| Compound | System | Theory | Remark | Areal density of Ti(film)–O(electrode) contacts [per nm²] | Closest Ti(film)···O(electrode) contact [Å] | Interatomic distance averaged over Ti(film)···O(electrode) contacts [Å] | Areal density of O(film)–Sr(electrode) contacts [per nm²] | Closest O(film)···Sr(electrode) contact [Å] | Interatomic distance averaged over O(film)···Sr(electrode) contacts [Å] |
|---|---|---|---|---|---|---|---|---|---|
| shorted capacitor of tetragonal (P4mm) BaTiO3 (001) on SrO-ended SrRuO3(001) and under Ag(001) | 17 cation planes thick, ending in TiO2, cubic perovskite SrRuO3 and fcc Ag strained to fit the film, abrupt single-domain model, polarized away from the top interface, at the interface that the polarization points toward | r2SCAN+rVV10 | not checked against measurements | 6.4 | 1.81 | 1.81 | 25.4 | 2.85 | 2.85 |